First-principles data

β-tin-type indium(III) antimonide (I-4m2), -1% biaxial strain parallel to (001) | DFT (PBEsol) | electronic density of states near the Fermi level (within about 0.2 eV) 0.396 states/eV per atom | Fermi-surface average of v_F 12.12 10⁵ m/s | total energy per atom referenced to zero strain 1.972 meV atom⁻¹ | average in-plane stress (σ_xx + σ_yy)/2 (tensile > 0) -1.222 GPa
Cr4Mn3NaO12 (Im-3) | DFT (r2SCAN) | magnetic moment 1.10 μB per atom